First-principles data

Crystal & Symmetry & Theory & Remark & Result \\
\hline
TiVBr$_6$ (titanium vanadium bromide) & P-31m, #162 & r2SCAN+D3(BJ) & doubtful & hole conductivity effective mass (directional harmonic mean) 8.130 m0 \\
MgAs$_2$ (magnesium arsenide) & I4$_1$22, #98 & r2SCAN & - & hole conductivity effective mass (directional harmonic mean) 0.325 m0 \\
TlHBr & Immm & LDA & doubtful & hole conductivity effective mass (directional harmonic mean) 0.518 m0 \\
Te5Se3O16 & Pm & PBEsol+D3(BJ) & doubtful & hole conductivity effective mass (directional harmonic mean) 1.281 m0 \\
Cd5ZnTe2S2Se2 & Cm & r2SCAN & - & hole conductivity effective mass (directional harmonic mean) 0.303 m0; E$_{mix}$ (ref. Cd$_5$ZnS$_4$Se$_2$ and Cd$_5$ZnTe$_4$Se$_2$, both Cm) 24.56 meV per atom \\
KNa$_2$SbO$_4$ & I-42m, #121 & r2SCAN+D3(BJ) & - & hole conductivity effective mass (directional harmonic mean) 4.302 m0 \\
InAl5As6 & C222 & r2SCAN & - & hole conductivity effective mass (directional harmonic mean) 0.249 m0 \\
ScInSSe & R3m & mTASK & - & hole conductivity effective mass (directional harmonic mean) 0.273 m0 \\
Cs$_3$PO$_2$S$_2$ & Imm2, #44 & r2SCAN & doubtful & hole conductivity effective mass (directional harmonic mean) 1.685 m0 \\
barium gallate & P2$_1$, #4 & vdW-DF2 & doubtful & hole conductivity effective mass (directional harmonic mean) 2.350 m0 \\
Te4As3PI4 & P3m1 & rVV10 & - & hole conductivity effective mass (directional harmonic mean) 0.390 m0; G$_H$ 16.13 GPa; polycrystalline Young's modulus (Hill) 40.77 GPa; single-crystal elastic constant C11 65.85 GPa; single-crystal elastic constant C12 18.74 GPa; single-crystal elastic constant C13 16.31 GPa \\
Ca$_2$SiSe$_4$ & Ama2, #40 & r2SCAN+D3(BJ) & - & hole conductivity effective mass (directional harmonic mean) 1.037 m0 \\
LuInTa$_2$O$_8$ (lutetium indium tantalum oxide) & Cm, #8 & PBEsol & - & hole conductivity effective mass (directional harmonic mean) 4.387 m0; G$_H$ 45.54 GPa; polycrystalline Young's modulus (Hill) 125.2 GPa; VRH Poisson's ratio 0.374; v$_L$ (polycrystal) 5.505 km/s \\
CsNa$_2$BN$_2$ & I4/mmm, #139 & r2SCAN & doubtful & hole conductivity effective mass (directional harmonic mean) 2.844 m0 \\
ordered SrBr$_{0.75}$Cl$_{1.25}$ & Pm, #6 & r2SCAN+D3(BJ) & doubtful & hole conductivity effective mass (directional harmonic mean) 1.703 m0 \\
MgZn$_5$Se$_6$ (magnesium zinc selenide) & P3m1, #156 & PBEsol & - & hole conductivity effective mass (directional harmonic mean) 0.300 m0; G$_H$ 24.40 GPa; polycrystalline Young's modulus (Hill) 64.60 GPa; single-crystal elastic constant C11 96.40 GPa; single-crystal elastic constant C12 47.02 GPa \\
LiYRhSb & F-43m & PBEsol & - & hole conductivity effective mass (directional harmonic mean) 0.314 m0; G$_H$ 56.36 GPa; polycrystalline Young's modulus (Hill) 143.9 GPa; single-crystal elastic constant C11 162.6 GPa; single-crystal elastic constant C12 79.51 GPa \\
ordered SrSe$_{0.25}$S$_{0.75}$ & Pm-3m, #221 & GLLB-SC & - & hole conductivity effective mass (directional harmonic mean) 0.623 m0 \\
InGa$_5$P$_5$As & P3m1, #156 & TM & - & hole conductivity effective mass (directional harmonic mean) 0.260 m0 \\
Cd$_2$GeSiN$_4$ & I-4, #82 & PBEsol+U & - & hole conductivity effective mass (directional harmonic mean) 1.063 m0 \\
sodium hexafluorozirconate & P-62m, #189 & TASK & doubtful & hole conductivity effective mass (directional harmonic mean) 5.307 m0 \\
Hf2Ni2AlSb & I-42d & HISS & - & hole conductivity effective mass (directional harmonic mean) 0.540 m0; G$_H$ 93.95 GPa; polycrystalline Young's modulus (Hill) 232.0 GPa; single-crystal elastic constant C11 280.8 GPa; single-crystal elastic constant C12 81.26 GPa; single-crystal elastic constant C13 78.83 GPa \\
NaSr$_2$O$_6$I & R-3, #148 & rMGGAC & doubtful & hole conductivity effective mass (directional harmonic mean) 2.723 m0 \\
In2Ga2PSbAs2 & Pm & HSE03+SOC & doubtful: the gap is so narrow that the bands may be inverted & hole conductivity effective mass (directional harmonic mean) 0.052 m0 \\